Calculations on an O-for-P substitution next to an O-for-P substitution in cubic GaP (charge +2, C2v symmetry, local vibrational mode: the 5th highest of 6 found about its light atoms, shared by the defect's O and O, in a phonon gap) with DFT-r2SCAN yield an angular deviation from ⟨111⟩ of the motion of one atom of the defect's oxygen pair of 7 °.